Calculated properties

crystal	system	method	remark	net growth per cycle (GPC) of Rh at 200 °C [atoms/nm²]	net growth per cycle (GPC) of Rh at 300 °C [atoms/nm²]	net growth per cycle (GPC) of Rh at 400 °C [atoms/nm²]
thermal atomic layer deposition of rhodium on Rh(100) from alternating pulses of Rh(hfac)(CO)2 and O3	doses: 10 Pa for 2 s then 100 Pa for 10 s, with 5 s purges, hfac: hexafluoroacetylacetonate	a mean-field microkinetic model on r2SCAN+rVV10//rev-vdW-DF2 (worse than guessing on published processes)	this model missed its lab check; depends on steps whose barriers are unknown; the model has no sink for the precursor's carbon, so any that stays limits growth; saturation is unsure, as dense layers rebuild the surface; no growth of Rh, with solid Rh2O3 favoured; that may be false, as this functional puts deposition too far uphill	0.00	0.073	0.032